{"formula": "Rb2VSeCl5", "sg": "I4mm", "xc": "PET-MAD-S 1.6 (machine-learned potential)", "atomic volume [Å^3/atom]": 27.3}
{"formula": "Cd4HgZnSe6 (cadmium mercury zinc selenide)", "sg": "P3m1, no. 156", "xc": "SG4", "remark": "without LO-TO splitting", "highest Γ-point phonon frequency [1/cm]": 221}
{"formula": "Ag6InSb (silver indium antimonide)", "sg": "I4/mmm, no. 139", "xc": "PBEsol", "atomic volume [Å^3/atom]": 18.5}
{"formula": "Pt16BiP (platinum bismuth phosphide)", "sg": "C2/m, no. 12", "xc": "HSE06", "electronic DOS in a window of about ±0.4 eV centered on the Fermi energy [states/eV per atom]": 0.642}